First-principles data

Ba₂Au₄AlGe₃ in P-4m2 by HSE06 => bulk modulus B 70 GPa
ordered GaP₀.₅As₀.₅ in Pmc2₁ by r2SCAN => bulk modulus B 80 GPa